First-principles data

r2SCAN meta-GGA gives a Ga atom (with a share of the trapped electrons; neighbours O at 1.88, 1.90 and 1.91 Å; nearest metal In at 2.68 Å; 1.76 Å from the defect) at an O vacancy (charge 0; the missing O was bonded to 1 In, 2 Ga and 1 Zn; nearest metals Ga at 1.8 Å, In at 1.8 Å, Zn at 2.5 Å, Ga at 2.5 Å and Ga at 3.5 Å) in In-Ga-Zn oxide (amorphous, 3:2:1 metal atomic ratio) (remark: a learned potential made the glass) a defect-induced increase in the s-electron population of the atom's sphere of 0.07.